BaSnO₂ [P4mm] / rev-vdW-DF2 / mean atomic volume 18.5 Å^3/atom
ScZnInO₄ [R3m], uniaxial strain ε = -2.4% along [112̄0] / PBE0 / computed Eg^dir 4.181 eV
manganite (HMnO₂), external pressure of 8 GPa / PBEsol / maximum local spin moment 3.364 μB
Pd2Ge [Pnma] / PBE / volumetric mass density 10.16 g/cm³ / mean nearest-neighbor separation 2.486 Å / unit-cell parameter a 6.518 Å / lattice parameter b 3.763 Å / unit cell dimension c 7.611 Å / mean distance between the palladium site and the 13 closest atoms 2.907 Å; vs expt.: Pd2Ge (Fe2P type, P-62m): density = 10.69 g/cm³ (X-ray density)
PbZnSe2 [R3m] / PBEsol / harmonic mean of the directional hole effective masses 0.453 m_0
LaC₂ [I4/mmm], constrained to the YC₂ lattice / PBEsol / mean nearest-neighbor separation 1.664 Å / mean distance between the lanthanum site and the 10 closest atoms 2.600 Å
hexagonal GeSb4Te7 [P-3m1] / HSE06@PBE (remark: doubtful: the step to a band edge, which was taken from another method's bands, may not hold here) / computed Eg^dir 0.264 eV
AlBNP [P6̄m2], -1.6% biaxial strain parallel to (0001) / PBE+D3(BJ) / mean atomic volume 13.6 Å^3/atom
VSnS₄, two-dimensional crystal, ε_biax = +1.5% in plane / PBEsol / mean nearest-neighbor separation 2.404 Å / separation of the outermost nuclei along the surface normal 2.816 Å / shortest S nearest-neighbour distance 2.361 Å / maximum first-shell S–neighbour separation r_max 2.602 Å
MgSiN₂ [R3m] / PBE+D3(BJ) (remark: doubtful: it includes the strain energy of another functional's geometry) / formation energy from the elements -0.94 eV atom⁻¹
HgZnBiI [P3m1] / PBE / unit-cell parameter a 4.721 Å / unit cell dimension c 7.793 Å / volumetric mass density 6.645 g/cm³ / mean nearest-neighbor separation 2.825 Å
SrGaSi2 [P4/mmm], at 0.5 GPa / PBE (remark: doubtful) / average vF 6.294 10⁵ m/s